Within r2SCAN+rVV10, HfSn2S5Se (Cm, No. 8) (remark: doubtful: it includes the strain energy of another functional's geometry) is found to have an excess enthalpy over a mechanical mixture of Cm Hf3S5Se and Cm Sn3S5Se of 30.35 meV atom⁻¹.